* La₅Sn₃ in P6₃/mcm, hexagonal, +3% (101̄0) biaxial strain: PBEsol cell length c 7.015 Å, density ρ 6.405 g/cm3, mean nearest-neighbour distance 3.265 Å, smallest first-neighbour distance of tin 3.198 Å, longest Sn bond length in the first coordination shell 4.127 Å, ε⊥ (normal to the (101̄0) plane) -2.149 %
* MnFeNi₂ in I4̄m2, tetragonal, uniaxial strain ∥ [100]: +0.75%: PBEsol (remark: not the ground state; doubtful: the cells may be in different spin or electronic states, so their differences needn't come from the stated change) cell length c 7.331 Å, density ρ 8.467 g/cm3, mean nearest-neighbour distance 2.471 Å, smallest first-neighbour distance of manganese 2.471 Å, longest Mn bond length in the first coordination shell 2.534 Å, average transverse strain 4.078 %
* Sr₂TiRuO₆ in P4/mmm, tetragonal, +2.4% (100) biaxial strain: r2SCAN cell length c 8.056 Å, density ρ 5.564 g/cm3, mean nearest-neighbour distance 2.130 Å, smallest first-neighbour distance of ruthenium 1.938 Å, longest Ru bond length in the first coordination shell 2.041 Å, ε⊥ (normal to the (100) plane) -1.191 %
* FeCoNi in I4mm, tetragonal, +1% (100) biaxial strain: PBE cell length c 10.94 Å, density ρ 8.482 g/cm3, mean nearest-neighbour distance 2.469 Å, smallest first-neighbour distance of iron 2.469 Å, longest Fe bond length in the first coordination shell 2.562 Å, ε⊥ (normal to the (100) plane) -0.837 %